Calculated properties

Sr3NiCu2 [P-3m1] / r²SCAN / E_form -0.05 eV per atom
Co4GeSi7 [Fd-3m] / r²SCAN / E_form -0.34 eV per atom
ZrTaO3F3 [Pnma] / r²SCAN+rVV10 / E_form -3.59 eV per atom
KBaSb [F-43m] / r²SCAN+rVV10 / E_form -0.96 eV per atom
TiNb2Co2NiSi3 [Pnma] / r²SCAN / E_form -0.74 eV per atom
CaPd3Ti4O12 [Im-3] / r²SCAN / E_form -2.46 eV per atom
KSr15Ir8Ta8O48 [P1] / r²SCAN / E_form -2.64 eV per atom
SbS2 [P-1] / r²SCAN+rVV10 / E_form -0.24 eV per atom
CdPdSn2O7 [Cmcm] / r²SCAN+rVV10 / E_form -1.43 eV per atom
MnScTi2O6 [R3] / r²SCAN / E_form -3.13 eV per atom
AgMo2(PO4)3 [C2] / r²SCAN+U / E_form -2.18 eV per atom
Hf6Sb2N [P21212] / r²SCAN / E_form -0.67 eV per atom
ScTe [P4/nmm] / GGA-PBEsol / E_form -1.19 eV per atom
Pt3Ag2 [Cmcm] / r²SCAN / E_form -0.02 eV per atom
Sr2HfO4 [P42/ncm] / r²SCAN / E_form -3.45 eV per atom
LaLuSi2B2O10 [Pc] / HSE / E_form -3.09 eV per atom
La15AgCu16O48 [I4/mmm] / r²SCAN+U / E_form -2.12 eV per atom
InNHF [P21] / HSE06+D3 / E_form -1.05 eV per atom
Ca2Al2Ge2Te [P3m1] / r²SCAN / E_form -0.83 eV per atom
HfRe3N6 [P6_3/mcm] / GGA-PBEsol / E_form -0.55 eV per atom
KGd3O2NBr3 [Fmmm] / r²SCAN+rVV10 / E_form -2.64 eV per atom
Ba2La8Al2Sb2O3 [P4/mmm] / r²SCAN+rVV10 / E_form -1.62 eV per atom
W3Si5B [Cmcm] / r²SCAN / E_form -0.24 eV per atom
K2NaSrCaY3Mn4O16 [P-1] / r²SCAN / E_form -2.69 eV per atom
rock-salt YN / r²SCAN / E_form -1.96 eV per atom; vs measured: formation enthalpy -71.5 kcal/mol (fcc, 298 K)
Li4Ru6Ga2Al5 [I4/mmm] / r²SCAN+rVV10 / E_form -0.49 eV per atom
Ni9Zn2Ga4Al3 [P31m] / r²SCAN / E_form -0.45 eV per atom
Cs16Ag8In7BrCl48 [Imm2] / HSEsol / E_form -1.48 eV per atom
PdGe2 [Cmce] / r²SCAN / E_form -0.15 eV per atom
Nb13VAlB30 [P-6m2] / r²SCAN / E_form -0.70 eV per atom
ZnGeO3 [C2/c] / r²SCAN / E_form -1.75 eV per atom
CuInHfS3 [Cmcm] / r²SCAN+rVV10 / E_form -1.10 eV per atom